compound & system & method & remark & decadic logarithm of the forward rate coefficient in s⁻¹ at 200 °C & decadic logarithm of the forward rate coefficient in s⁻¹ at 300 °C & decadic logarithm of the forward rate coefficient in s⁻¹ at 400 °C \\
\hline
reaction Si2H6* → 2 SiH3* on Co/Si-terminated CoSi(100) precovered with 3.2 Me-amd per nm² & 1.56 nm² cell, Me-amd: N,N'-dimethylacetamidinate & harmonic transition-state theory on rev-vdW-DF2 & this method missed its lab check on clean surfaces' barriers; it may split as it lands; the layer has a lower arrangement that the search missed; the saddle has no imaginary mode on a rigid slab & 9.4 & 10.0 & 10.4 \\